Crystal & Symmetry & Functional & Remark & Highest-frequency Γ mode without LO–TO splitting [cm⁻¹] \\
\hline
LaAlPAs & P3m1, #156 & DFT-PBEsol & without LO-TO splitting & 330 \\